At the r2SCAN level, cubic ZrNiIrIn (#216) shows an ε2^inter(0.5 eV) of 81, an ε2^inter(0.75 eV) of 93, an ε2^inter(1 eV) of 38, an ε2^inter(1.25 eV) of 18, an ε2^inter(1.5 eV) of 13 and an ε2^inter(2 eV) of 12.
According to r2SCAN+rVV10, EuBr3·6H2O (P2/c) has a Eu magnetic moment of 6.02 μB.
According to r2SCAN, rhombohedral CaPd2Sb (#166) has a density of states at the Fermi energy including spin-orbit interaction of 0.45 per eV per atom.
At the HSE06 level, monoclinic BaBe2CoF8 (#12) shows a calculated Eg of 5.21 eV.